Computed values

Within PBE0-D3(BJ), the gas-phase reaction Cu(hfac) → Cu + hfac (hfac: hexafluoroacetylacetonato) is found to have a d(Cu-O) to the leaving ligand in the reactant of 1.897 Å, a total Wiberg-Mayer bond order to the leaving ligand of 0.55, a Σq_Bader over the atoms of the leaving ligand, reactant state of -0.74 e and a vertical bond dissociation energy, electronic energy only of 395 kJ mol⁻¹.

Within PBE0-D3(BJ), the gas-phase reaction Cu(hfac)2(OMe2) → Cu(hfac)2 + Me2O (hfac: hexafluoroacetylacetonato) is found to have a d(Cu-O) to the leaving ligand in the reactant of 2.321 Å, a total Wiberg-Mayer bond order to the leaving ligand of 0.07, a relaxed force constant of the cleaved bond, before cleavage of 31 N/m, a Σq_Bader over the atoms of the leaving ligand, reactant state of 0.04 e and a vertical bond dissociation energy, electronic energy only of 59 kJ mol⁻¹.

Within PBE0-D3(BJ), the gas-phase reaction Cu(hfac)(vtms) → Cu(vtms) + hfac (hfac: hexafluoroacetylacetonato, vtms: vinyltrimethylsilane) is found to have a d(Cu-O) to the leaving ligand in the reactant of 1.941 Å, a total Wiberg-Mayer bond order to the leaving ligand of 0.42, a Σq_Bader over the atoms of the leaving ligand, reactant state of -0.76 e and a vertical bond dissociation energy, electronic energy only of 544 kJ mol⁻¹.